[DFT-LDA] 4L WS2 (AbA-CaC-BcB-CbC), sites lettered from the bottom, anions in capitals (remark: not checked against measurements): valence band maximum with respect to the top-surface vacuum level = -5.241 eV, conduction band edge E_c relative to the vacuum level on the upper side = -4.273 eV
[RPBE-D3//r2SCAN+rVV10] iPrOH adsorbed on bare monoclinic HfO2(-111), coverage 0.76 per nm², intact: adsorption energy (negative if bound) = -1.32 eV
[r2SCAN+rVV10] dimerized Si(100)-(2×1) with one terminal Si-F bond per dimer atom, etch step (*Si)2SiF2 + H2O(g) → (*Si)SiF2(OH) + *SiH (H2O breaking the Si-Si back bond; once the site has reacted with 1 F2), 1.18 nm² cell: new Si-O bond length in the product = 1.63 Å, new Si-H bond length in the product = 1.48 Å
[rev-vdW-DF2] parallel bilayer of MgCl2 on H-MoTe2 in AbA AbC stacking, sites lettered from the bottom, anions in capitals, strained to a common lattice (remark: not checked against measurements; sensitive to the choice of valence shells): total energy minus that of the AbA BcA-stacked structure = 49.29 meV per unit cell, interlayer distance between facing atomic planes = 3.919 Å
[DFT (r2SCAN)] oxygen vacancy near the a-HfO2/a-InGaZn4O7 interface, 2.9 Å into the amorphous InGaZn4O7 from interface 2, total charge +1, reaction: H in the O vacancy → the vacancy + H on a nearby anion (remark: one path at one site in one model; an end point may not be fully relaxed; may include a change elsewhere in the stack; not checked against measurements): total-energy change from initial to final state = 0.28 eV
[CCSD(T)//ωB97X-D3(BJ)] gaseous Rh(CO)(CNMe), name: carbonyl(methyl isocyanide)rhodium (remark: not checked against measurements; a ground state's spin is unsure): ionization energy (adiabatic) = 6.87 eV
[DFT (PBEsol)] Σ33 (225) symmetric [1-10] tilt grain boundary in fcc aluminum (remark: the same calculation in r2SCAN missed its lab check; a lower structure may exist; may depend on the cell's size): grain boundary formation energy = 0.362 J m⁻²
[DFT (r2SCAN)] amorphous In-Ga-Zn-O (In:Ga:Zn = 1:1:4), Zn atom (bonded to 4 O; 3.90 Å from the defect) at an O vacancy (charge 0; the missing O was bonded to 1 In, 1 Ga and 1 Zn; nearest metals Ga at 1.4 Å, Zn at 1.5 Å, In at 2.8 Å, Ga at 3.3 Å and Zn at 3.5 Å) (remark: such values missed their lab check; a learned potential made the glass): ⁶⁷Zn quadrupolar coupling constant C_Q = -15.5 MHz, asymmetry parameter η of the electric field gradient tensor = 0.83
[PBEsol on rescaled r2SCAN geometries] scandium trialuminide in Pm-3m, freestanding 0.61-nm-thick (100)-oriented thin film, 3 atomic layers, both faces Al-terminated, 300 K, current along [010] (remark: not checked against measurements): ballistic conductance per unit width at E − E_F = -0.2 eV = 8.27 G₀/nm, ballistic conductance per unit width at E − E_F = -0.1 eV = 7.25 G₀/nm, ballistic conductance per unit width at E − E_F = +0.1 eV = 4.06 G₀/nm, ballistic conductance per unit width at E − E_F = +0.2 eV = 3.82 G₀/nm
[HSE06 on r2SCAN geometries] Si3Ge (P-4m2) with Te on 12.5% of the Ge sites (1.5×10²¹ cm⁻³), ordered alloy, periodic array of neutral dopants, at the undoped r2SCAN lattice, no spin-orbit coupling (remark: this method missed its lab check; the sampled k-points may miss some valleys): optical effective mass of the undoped host with the same number of electrons added in a jellium background = 0.422 m₀, bare plasma energy of the jellium-doped host at the same electron density = 3.14 eV
[r2SCAN ΔSCF on r2SCAN+rVV10 geometries] adsorbate-free Mo(110), C atom (in C5O5W; bonded to O and W; one of 2 alike) of the adsorbed product of the step W(CO)6 → W(CO)5* + CO*, coverage 0.89 per nm² (remark: its lab check passed, but had no case like this; the product may have lower forms): Fermi-referenced C 1s XPS binding energy calibrated to a single measured peak = 285.75 eV
[PBEsol on r2SCAN+rVV10 geometries] I41/amd TiO2 (anatase) as a freestanding (101) slab 4 cation layers thick, 2×1 cell, with 1 H2O taken up on each face per 39 Å² cell (remark: not checked against measurements; sensitive to the arrangement of H): abs(E_vac(top face) − E_vac(bottom face)) = 0.00 eV